| Formula | System | Method | Remark | Shortest interfacial S-W bond, adsorbate S to substrate W [Å] |
|---|---|---|---|---|
| EtSH adsorbed on bare tetragonal W2N(001), of the β-Mo2N type | 0.68 intact molecules per nm² | vdW-DF2 | the surface is metastable, as it has a lower form; at best metastable, as a reacted form is lower in r2SCAN+rVV10 | 2.56 |